First-principles data

Task: estimate the r²SCAN+rVV10 result for tetragonal Ba1 Ca2 O1 Sb2 Sr1 (I4mm).
Answer: Ba phonon band center 88 cm-1, Sr phonon band center 105 cm-1, Ca phonon band center 185 cm-1, Sb phonon band center 101 cm-1 and O phonon band center 284 cm-1

Task: estimate the r2SCAN result for Cr2VS4 (C2/m).
Answer: Cr phonon band center 227 cm-1, V phonon band center 203 cm-1 and S phonon band center 279 cm-1

Task: estimate the r2SCAN result for HfZr3C4 (Pm-3m).
Answer: Hf phonon band center 151 cm-1, Zr phonon band center 221 cm-1 and C phonon band center 536 cm-1

Q: What does r²SCAN+U give for orthorhombic calcium manganese oxide?
A: The Ca phonon band center is 223 cm-1, the Mn phonon band center is 325 cm-1 and the O phonon band center is 430 cm-1.

Q: What does r²SCAN+rVV10 give for monoclinic Cu2 Hg1 S1 Sn1 Te3 (Cm)?
A: The Cu phonon band center is 119 cm-1, the Hg phonon band center is 59 cm-1, the Sn phonon band center is 129 cm-1, the Te phonon band center is 114 cm-1 and the S phonon band center is 246 cm-1.

Q: What does r²SCAN+rVV10 give for monoclinic ordered Sn0.5Ge0.5Te (Pm)?
A: The Sn phonon band center is 85 cm-1, the Ge phonon band center is 106 cm-1 and the Te phonon band center is 89 cm-1.

Q: What does r²SCAN+U give for orthorhombic Mg14 Mn1 Ni1 O16 (Pmmm)?
A: The Mg phonon band center is 345 cm-1, the Ni phonon band center is 233 cm-1, the Mn phonon band center is 231 cm-1 and the O phonon band center is 442 cm-1.

Task: estimate the r2SCAN result for Cu2In2Se3S (C2).
Answer: Cu phonon band center 112 cm-1, In phonon band center 122 cm-1, Se phonon band center 154 cm-1 and S phonon band center 260 cm-1

Task: estimate the r²SCAN+rVV10 result for C5H6O6U (P21/c).
Answer: U phonon band center 137 cm-1, H phonon band center 1684 cm-1, C phonon band center 881 cm-1 and O phonon band center 465 cm-1

Q: What does r²SCAN+rVV10 give for Fr2Ag2ZrSe4 (C222)?
A: The Fr phonon band center is 43 cm-1, the Ag phonon band center is 81 cm-1, the Zr phonon band center is 199 cm-1 and the Se phonon band center is 134 cm-1.

Task: estimate the r2SCAN result for double perovskite Sr2SmSbO6.
Answer: Sr phonon band center 129 cm-1, Sm phonon band center 154 cm-1, Sb phonon band center 246 cm-1 and O phonon band center 396 cm-1

Task: estimate the r2SCAN result for tetragonal As4 Be2 Ge1 Si1 (I-4).
Answer: Be phonon band center 488 cm-1, Ge phonon band center 201 cm-1, Si phonon band center 351 cm-1 and As phonon band center 185 cm-1

Task: estimate the r2SCAN result for monoclinic Cu1 Mg4 O5 (C2/m).
Answer: Cu phonon band center 204 cm-1, Mg phonon band center 344 cm-1 and O phonon band center 433 cm-1

Task: estimate the r²SCAN+U result for alpha-FeSO4 (Cmcm).
Answer: Fe phonon band center 191 cm-1, S phonon band center 691 cm-1 and O phonon band center 520 cm-1

Task: estimate the r²SCAN+rVV10 result for triclinic Ge1 Se3 Tl2 (P-1).
Answer: Tl phonon band center 40 cm-1, Ge phonon band center 200 cm-1 and Se phonon band center 121 cm-1

Task: estimate the r²SCAN+U+rVV10 result for monoclinic NH4VO(PO4)·H2O (P21).
Answer: N phonon band center 632 cm-1, H phonon band center 1712 cm-1, V phonon band center 346 cm-1, P phonon band center 631 cm-1 and O phonon band center 482 cm-1

Task: estimate the r²SCAN+rVV10 result for CeSe2S (P21/m).
Answer: Ce phonon band center 127 cm-1, Se phonon band center 128 cm-1 and S phonon band center 218 cm-1

Q: What does r²SCAN+U give for monoclinic Co1 F5 Sr1 (C2/c)?
A: The Sr phonon band center is 146 cm-1, the Co phonon band center is 282 cm-1 and the F phonon band center is 271 cm-1.

Q: What does r2SCAN give for orthorhombic La2 Mn1 N3 (Immm)?
A: The arithmetic mean of the phonon frequencies is 275 cm-1, the Debye temperature from the mean phonon frequency is 528 K, the width of the widest forbidden frequency range between phonon bands is 0 cm-1, the zero-point vibrational energy (ZPVE) is 51.2 meV atom⁻¹ and the constant-volume specific heat (Cv, 298 K) is 0.337 J/g·K.

Task: estimate the r²SCAN+rVV10 result for triclinic F2 O3 Te2 (P-1).
Answer: Te phonon band center 180 cm-1, O phonon band center 432 cm-1 and F phonon band center 276 cm-1

Q: What does r2SCAN give for rhombohedral In6 Mo1 O12 (R-3)?
A: The In phonon band center is 164 cm-1, the Mo phonon band center is 246 cm-1 and the O phonon band center is 423 cm-1.

Q: What does r²SCAN+rVV10 give for hexagonal Cs1 S2 Yb1 (P63/mmc)?
A: The Cs phonon band center is 68 cm-1, the Yb phonon band center is 101 cm-1 and the S phonon band center is 213 cm-1.

Q: What does r²SCAN+rVV10 give for AuIn5Te8 (C2)?
A: The Au phonon band center is 53 cm-1, the In phonon band center is 113 cm-1 and the Te phonon band center is 103 cm-1.

Q: What does r²SCAN+rVV10 give for NiBSe3 (C2/m)?
A: The Ni phonon band center is 248 cm-1, the B phonon band center is 593 cm-1 and the Se phonon band center is 171 cm-1.

Task: estimate the r2SCAN result for triclinic cupric tungstate (P-1).
Answer: Cu phonon band center 208 cm-1, W phonon band center 196 cm-1 and O phonon band center 476 cm-1

Q: What does r²SCAN+rVV10 give for orthorhombic ordered BaSe0.5S0.5 (Pmmn)?
A: The Ba phonon band center is 88 cm-1, the Se phonon band center is 113 cm-1 and the S phonon band center is 171 cm-1.

Q: What does r²SCAN+U give for monoclinic Cr1 Cs1 O7 P2 (P21/c)?
A: The Cs phonon band center is 73 cm-1, the Cr phonon band center is 312 cm-1, the P phonon band center is 646 cm-1 and the O phonon band center is 523 cm-1.

Task: estimate the r2SCAN result for orthorhombic ruthenium(IV) sulfide (Pnnm).
Answer: Ru phonon band center 219 cm-1 and S phonon band center 341 cm-1

Q: What does r²SCAN+rVV10 give for tetragonal aluminium thiophosphate (P-42c)?
A: The Al phonon band center is 324 cm-1, the P phonon band center is 409 cm-1 and the S phonon band center is 253 cm-1.

Q: What does r²SCAN+rVV10 give for trigonal In2 Mg2 Se5 (P-3m1)?
A: The Mg phonon band center is 206 cm-1, the In phonon band center is 127 cm-1 and the Se phonon band center is 137 cm-1.

Q: What does r2SCAN give for tetragonal B2 V3 (P4/mbm)?
A: The V phonon band center is 306 cm-1 and the B phonon band center is 593 cm-1.

Task: estimate the r²SCAN+rVV10 result for claudetite II (As2O3) (P21/c).
Answer: As phonon band center 229 cm-1 and O phonon band center 438 cm-1